Crystal  Space group  Case  Theory  Result
tetragonal TaMnGa₂  P4/mmm  -  PBEsol  electronic DOS in a window of about ±0.4 eV centered on the Fermi energy 0.529 states/eV per atom; spin polarisation of the electronic states near the Fermi level -4.19 %; maximum local spin moment 2.762 μB
orthorhombic Ca₂CdBi₂  Cmc2₁  In_Cd defect, 1 out of 6  r²SCAN  lattice parameter along the a axis 4.773 Å; unit-cell parameter b 17.83 Å; c 7.434 Å; average of the 4 shortest interatomic distances from the doping site 3.009 Å; volume change per atom 0.372 %
monoclinic Li₃Ag₈  C2/m  -  vdW-DF-cx  electronic DOS in a window of about ±0.4 eV centered on the Fermi energy 0.273 states/eV per atom
tetragonal ordered In₀.₇₅Ga₀.₂₅N  P-4m2  V_In⁰ defect (site 2 of 2), vs. pure elements, 32 atoms/cell  r²SCAN  energy of formation 6.36 eV
trigonal SrPt₂B  P3₂12  Cl_B defect, 1 out of 9  PBEsol  ΔE_sub 0.66 eV
MgAuP  P3m1  -  HSE06  electronic DOS in a window of about ±0.4 eV centered on the Fermi energy 0.161 states/eV per atom
monoclinic AgAuS₂(0 1 0) surface  C2/m  t_film = 5.4 Å  HSE06  calculated VBM–CBM gap 0.00 eV
tetragonal NaGaGeO₄  I-4  Fᵢ⁰ defect, calculated in a cell of 35 atoms  PBEsol+D3  net magnetic moment of the simulation cell (spin only) 1 μB; maximum local spin moment 0.392 μB
trigonal Rb₂AgCoCl₆(10-10) surface  P-3m1  t_film = 17.8 Å  WC  IP 4.60 eV
orthorhombic lanthanum orthotantalate  -  Se_O defect (site 4 of 4), x_Se = 6.25%  HSE06  calculated largest eigenvalue gap in the neighborhood of the Fermi level 3.531 eV; calculated energy separation between the highest filled and lowest empty states 3.531 eV
CeSb  Fm-3m  (110) surface, 13.3 Å film  PBEsol+SOC  electronic DOS in a window of about ±0.2 eV centered on the Fermi energy 4.528 states/eV per atom; maximum local spin moment 0.851 μB; maximum absolute local orbital moment 0.886 μB
tetragonal Ca₅Pd₄Ag  P4/mmm  -  r²SCAN  formation energy from the elements -0.60 eV per atom
orthorhombic Tl₃ClBr₂(1 0 0) surface  Immm  t_film = 11.5 Å  HSE06  IP 5.81 eV
orthorhombic Rb₂PdCl₃I  Amm2  Rbᵢ⁰ defect, vs. pure elements, 28 atoms/cell  r²SCAN  energy of formation -1.90 eV
CuBi3O6  P2/m  (110) surface, 6.3 Å film  r2SCAN+D4  surface energy γ 0.48 J/m^2
TiNbSe  P4/nmm  Br substituting for Se, 1 in 8  HSE06+D3(BJ)  electronic DOS in a window of about ±0.4 eV centered on the Fermi energy 0.426 states/eV per atom